Computed values

Q: What does WC give for a (10-10)-oriented hexagonal close-packed Al surface (19.7 Å film) (remark: doubtful: it includes the strain energy of another functional's geometry)?
A: The surface energy σ is 0.90 J m-2.
In experiments on Al (Fm-3m), the mean surface energy is 0.98 J/m².

Task: estimate the r2SCAN result for a (11-20)-oriented ordered AlP₀.₅As₀.₅ surface (space group R3m, #160) (5.9 Å film) (remark: doubtful: it includes the strain energy of another functional's geometry).
Answer: surface energy σ 1.00 J m-2

Q: What does LDA give for a (111)-oriented ordered Mg₀.₇₅Cd₀.₂₅ surface (space group Pm-3m, #221) (12.5 Å film)?
A: The surface energy σ is 0.64 J m-2.

Task: estimate the MACE-MPA-0 (machine-learned potential) result for a (11-20)-oriented TiAlO₃ surface (space group R3c, #161) (7.4 Å film).
Answer: surface energy σ 1.20 J m-2

Q: What does CHGNet 0.3.0+D3(BJ) (machine-learned potential) give for a (11-20)-oriented wurtzite InP surface (8.3 Å film)?
A: The surface energy σ is 0.39 J m-2.
In the lab, InP (F-43m) shows a surface energy of 0.86 J/m² ((110) face, fracture surface energy).

Q: What does PBE give for a (0001)-oriented alpha-quartz-type BeF₂ surface (8.8 Å film)?
A: The surface energy σ is 0.77 J m-2.

Task: estimate the r2SCAN result for the (11-20) surface of TaWN2 (space group P-6m2) (4.4 Å film) (remark: doubtful: it includes the strain energy of another functional's geometry).
Answer: surface energy σ 2.68 J m-2

Q: What does MACE-MPA-0 (machine-learned potential) give for a (100)-oriented BaCuRuAs₂ surface (space group I-4m2, #119) (6.2 Å film)?
A: The surface energy σ is 0.73 J m-2.